DFT results

| Formula | System | Method | Isotropic part of the nitrogen-14 hyperfine tensor [MHz] | Nitrogen-14 anisotropic hyperfine parameter (A∥ − a)/2 [MHz] | ¹⁴N NQCC [MHz] | Integrated spin magnetization in the atom's Voronoi volume [electrons] |
|---|---|---|---|---|---|---|
| hexagonal boron nitride | C–Mg complex (C_{N}–Mg_{B}), at the measured lattice, charge +1, spin 1/2, about Cs symmetry, nucleus: N with 2 B at 1.44 Å and 1 Mg at 2.01 Å, with the most spin, mean of 2 alike | PBEsol on HSE06 geometries | 33.2 | 19.5 | 2.20 | 0.385 |